DFT results

CsYCdBr6 (P312, #149) by r²SCAN+SOC (remark: doubtful) -> hole mass (harmonic mean over directions) 2.449 m_e
Ba2MgS2I2 (I4/mmm, #139) by r²SCAN+rVV10+SOC -> hole mass (harmonic mean over directions) 0.882 m_e
BiSF (Pnma, #62) by r²SCAN+D3(BJ) (remark: doubtful) -> hole mass (harmonic mean over directions) 0.626 m_e
ordered In0.8Al0.2P0.6Sb0.2As0.2 (Cm, #8) by DFT-r2SCAN -> hole mass (harmonic mean over directions) 0.328 m_e, energy of mixing from In4AlP3As2 and In4AlP3Sb2 in the Imm2 structure 3.265 meV/atom
NaLi2Nb3Rh3In3 (Imm2, #44) by DFT-r2SCAN (remark: doubtful) -> hole mass (harmonic mean over directions) 0.330 m_e
Ag2Hg6BiSbO12 (R-3, #148) by SCAN+rVV10 -> hole mass (harmonic mean over directions) 1.498 m_e
SrThBr6 (Pmma, #51), atomically thin sheet, number of layers: 1 by r²SCAN+D3(BJ) -> hole mass (harmonic mean over directions) 1.032 m_e
NaCN4H3O (Pmma, #51) by rev-vdW-DF2 (remark: doubtful) -> hole mass (harmonic mean over directions) 1.825 m_e
ordered Ga0.75Al0.25As (Fmm2, #42) by DFT-PBEsol -> hole mass (harmonic mean over directions) 0.115 m_e
InSbSeTe2 (R-3m, #166) by r²SCAN+D3(BJ) -> hole mass (harmonic mean over directions) 0.392 m_e
SbSe2 (C2/m, #12) by r²SCAN+D3(BJ) -> hole mass (harmonic mean over directions) 0.244 m_e
B2NP (Pmc2_1, #26) by PBEsol+D3(BJ) -> hole mass (harmonic mean over directions) 0.268 m_e
Pb7S2Se2Te3 (P-1, #2) by AM05 -> hole mass (harmonic mean over directions) 0.122 m_e
RaAg2SnSe4 (I222, #23) by BEEF-vdW -> hole mass (harmonic mean over directions) 0.428 m_e
Li4OBrCl (Cmcm, #63) by LAK (remark: doubtful) -> hole mass (harmonic mean over directions) 4.100 m_e
BaSrAg2Sb2Se6 (Pm) by DFT-HSE06 -> hole mass (harmonic mean over directions) 0.899 m_e, highest zone-centre vibration of the computed cell 184.8 cm⁻¹, energy of mixing from BaAgSbSe3 and SrAgSbSe3 in the P21/m structure 2.671 meV/atom
ordered YAgSe0.25S0.75Te (Pm, #6) by DFT-PBEsol -> hole mass (harmonic mean over directions) 0.739 m_e, shear modulus (Hill average) 18.66 GPa, Young's modulus (Hill average) 51.03 GPa, highest zone-centre vibration of the computed cell 290.6 cm⁻¹, energy of mixing from YAgSeTe and YAgSTe in the R-3m structure 3.616 meV/atom, Poisson's ratio (Hill average) 0.368
Li3BrI2 (Imm2, #44) by r²SCAN+rVV10 (remark: doubtful) -> hole mass (harmonic mean over directions) 1.182 m_e
HgNO3I (Pnma) by OFR2 (remark: doubtful) -> hole mass (harmonic mean over directions) 6.229 m_e
Al4GaSb3Se3 (Pmm2, #25) by DFT-PBEsol -> hole mass (harmonic mean over directions) 0.211 m_e, energy of mixing from Al5Sb3Se3 and Ga5Sb3Se3 in the Pmm2 structure -22.20 meV/atom
HfPt2S6 (R-3, #148) by DFT (LDA) -> hole mass (harmonic mean over directions) 1.039 m_e
Sr4Mg2Bi3P (Cm, #8) by DFT-r2SCAN -> hole mass (harmonic mean over directions) 0.969 m_e, shear modulus (Hill average) 20.72 GPa, Young's modulus (Hill average) 51.88 GPa, energy of mixing from Sr2MgBi2 and Sr2MgP2 in the Cmc21 structure 20.55 meV/atom, Poisson's ratio (Hill average) 0.252, longitudinal speed of sound in a polycrystal 3.469 km/s
ordered Cs0.5K0.5CaSb (P4mm, #99) by HSEsol (remark: doubtful) -> hole mass (harmonic mean over directions) 2.415 m_e
Al6AsN5 (P31m) by DFT (LDA) (remark: doubtful) -> hole mass (harmonic mean over directions) 1.605 m_e